* Sc2Zn [Pnma]: Meep, on r2SCAN wire-grid extinction ratio at 248 nm 14.9 dB, wire-grid transmittance at 248 nm 40 %
* CsBaBr3 [R3c]: r2SCAN+rVV10 shear modulus 3 GPa, Young's modulus 9 GPa
* Zr5C3N2 [R-3m]: phonons alone in r2SCAN, at 300 K mean free path of electrons at 300 K in r2SCAN, with any correction for spin-orbit coupling 10.8 nm, phonon-limited resistivity at 300 K in r2SCAN, with any correction for spin-orbit coupling 13.42 μΩ cm
* Ti6N5 [C2/m]: Meep, on r2SCAN contrast of the mask's dense lines 98.1 %, mask's difference in best focus between two pitches 5.9 nm
* Th3IrTe2 [C2/m]: r²SCAN shear modulus 34 GPa, Young's modulus 87 GPa
* HgCd2O3 [R-3m]: r²SCAN lattice thermal conductivity in its best direction at 300 K by the Boltzmann equation in r2SCAN 6.95 W/(m K)
* double perovskite Ba2DyReO6: r²SCAN density 8.12 g/cm³, energy above competing phases -27 meV/atom, states at Fermi level 0.41 per eV per atom
* BaAuSn [Imm2]: Meep, on r2SCAN+rVV10 wire-grid extinction ratio at 248 nm 18.7 dB, wire-grid transmittance at 248 nm 42 %